DFT results

Crystal, Symmetry, System, Functional, Remark, Phonon frequency at 50% thermal conductivity accumulation [THz], MFP at the 50% point of the phonon thermal conductivity accumulation function [nm]
diamond cubic Si, Fd-3m, "interstitial gold (Au_i), defects of charge +1 at 1×10²⁰ cm⁻³, 300 K, single-mode relaxation time approximation, no scattering by free electrons or holes", r²SCAN + T-matrix and Boltzmann transport, "this method missed its lab check on dopants that give free carriers; rough, as an atom is too loosely held to be harmonic", 3.7, 61
3C-SiC, F-43m, "lithium atom occupying a silicon lattice site (Li_Si), neutral defect with 3 unpaired electrons, concentration 1 × 10²⁰ cm⁻³, T = 300 K, RTA", r²SCAN + T-matrix and Boltzmann transport, this method missed its lab check; leaves out scattering by the defect's spin or reorientation; may not be converged in the phonon mesh; the change in the bonds probably reaches beyond the atoms calculated, 2.3, 1800
alpha-Al2O3, R-3c, "gallium atom occupying an aluminum lattice site (Ga_Al), charge state 0, defect concentration 1×10²⁰ cm⁻³, T = 300 K, within the RTA", HSE06 (partly with r²SCAN force constants) + T-matrix and Boltzmann transport, the same calculation in r2SCAN missed its lab check, 4.4, 47
wurtzite GaN, -, "barium atom occupying a gallium lattice site (Ba_Ga), defects of charge -1 at 1×10²⁰ cm⁻³, 300 K, single-mode relaxation time approximation, no scattering by free electrons or holes", HSE06 (partly with r²SCAN force constants) + T-matrix and Boltzmann transport, "the same calculation in r2SCAN missed its lab check on dopants that give free carriers; the defect's scattering is probably a little low; from a small supercell, whose images affect the defect strongly", 3.1, 130
zinc-blende GaAs, F-43m, "C on As's site, charge -1, no free-carrier scattering, 1e20 defects/cm³, 300 K, relaxation-time approximation", HSE06 (partly with r²SCAN force constants) + T-matrix and Boltzmann transport, the same calculation in r2SCAN missed its lab check on dopants that give free carriers; the defect's scattering is probably a little low, 1.5, 320
diamond (C), -, "substitutional oxygen dopant (O_C), defects of charge +2 at 1×10²⁰ cm⁻³, 300 K, single-mode relaxation time approximation, no scattering by free electrons or holes", r²SCAN + T-matrix and Boltzmann transport, this method missed its lab check on dopants that give free carriers, 7.5, 490
cubic BAs, F-43m, "N on As's site, neutral, 1e20 defects/cm³, 300 K, relaxation-time approximation", r²SCAN + T-matrix and Boltzmann transport, this method missed its lab check, 3.6, 370
monoclinic HfO2, P21/c, "Si on Hf's site, charge -2, no free-carrier scattering, 1e20 defects/cm³, 300 K, relaxation-time approximation", HSE06 (partly with r²SCAN force constants) + T-matrix and Boltzmann transport, the same calculation in r2SCAN missed its lab check on dopants that give free carriers; the defect's scattering is probably a little low; the host's anharmonic force constants fit less well than usual, 2.1, 37
wurtzite AlN, P63mc, "hydrogen atom occupying a nitrogen lattice site (H_N), charge state -1, 1 unpaired electron, off-center H, resembling a vacancy-interstitial pair, phonon-carrier scattering neglected, defect concentration 1×10²⁰ cm⁻³, 300 K, RTA", HSE06 (partly with r²SCAN force constants) + T-matrix and Boltzmann transport, "the same calculation in r2SCAN missed its lab check on dopants that give free carriers; the defect's scattering is probably a little low; leaves out scattering by the defect's spin or reorientation; the change in the bonds probably reaches beyond the atoms calculated; from a small supercell, whose images affect the defect strongly; rough, as a distortion around the defect is nearly unstable", 5.4, 65
zinc-blende BP, F-43m, "H on P's site, neutral, H relaxed off the site, 1e20 defects/cm³, 300 K, relaxation-time approximation", r²SCAN + T-matrix and Boltzmann transport, this method missed its lab check, 3.3, 600
ZnInGaO4, R3m, "calcium atom occupying a gallium lattice site (Ca_Ga), ordered host, 1×10²⁰ defects per cm³ in charge state -1, at 300 K, within the RTA, excluding free-carrier scattering", PBEsol (partly with r²SCAN force constants) + T-matrix and Boltzmann transport, "the same calculation in r2SCAN missed its lab check on dopants that give free carriers; the defect's scattering is probably a little low; the real, disordered material conducts heat much less well", 1.5, 220
zinc-blende InP, -, "interstitial oxygen (O_i), charge state 0, defect concentration 1×10²⁰ cm⁻³, T = 300 K, within the RTA", r²SCAN + T-matrix and Boltzmann transport, "this method missed its lab check; rough, as an atom is too loosely held to be harmonic", 1.3, 190
zinc-blende GeSi, F-43m, "copper atom occupying a germanium lattice site (Cu_Ge), ordered host, 1×10²⁰ defects per cm³ in charge state -1, at 300 K, within the RTA, excluding free-carrier scattering", HSE06 (partly with r²SCAN force constants) + T-matrix and Boltzmann transport, "the same calculation in r2SCAN missed its lab check on dopants that give free carriers; rough, as its electronic state depends on the k-points; the real, disordered material conducts heat much less well; the force constants are rough", 2.7, 83
wurtzite ZnO, -, "arsenic atom occupying an oxygen lattice site (As_O), neutral charge state, 1 unpaired electron, defect concentration 1 × 10²⁰ cm⁻³, T = 300 K, RTA", HSE06 (partly with r²SCAN force constants) + T-matrix and Boltzmann transport, the same calculation in r2SCAN missed its lab check; leaves out scattering by the defect's spin or reorientation, 2.6, 51
ZB InAs, -, "tantalum atom occupying an indium lattice site (Ta_In), defects of charge +2 at 1×10²⁰ cm⁻³, 300 K, single-mode relaxation time approximation, no scattering by free electrons or holes", HSE06 (partly with r²SCAN force constants) + T-matrix and Boltzmann transport, "the same calculation in r2SCAN missed its lab check on dopants that give free carriers; the defect's scattering is probably a little low; the change in the bonds probably reaches beyond the atoms calculated; from a small supercell, whose images affect the defect strongly", 0.86, 450
zinc-blende AlAs, F-43m, "Sb on Al's site, neutral, 1e20 defects/cm³, 300 K, relaxation-time approximation", HSE06 (partly with r²SCAN force constants) + T-matrix and Boltzmann transport, "the same calculation in r2SCAN missed its lab check; from a small supercell, whose images affect the defect strongly; the force constants are rough", 2.9, 52